At the r2SCAN level, VSnO2 [R-3m] shows a magnetic moment per atom of 0.50 μ_B/atom.
According to BEEF-vdW, SrPdAlSi2 [I-4m2] has a formation energy of -0.56 eV atom⁻¹.